[r2SCAN] Pd2Sc3Y (Pmc2_1): spectral width of the hyperbolic regime = 0.00 eV, average imaginary part of the interband relative permittivity (800–2500 nm) = 30
[r2SCAN] LaMgNiSi2 (I-4m2): spectral width of the hyperbolic regime = 0.00 eV, average imaginary part of the interband relative permittivity (800–2500 nm) = 25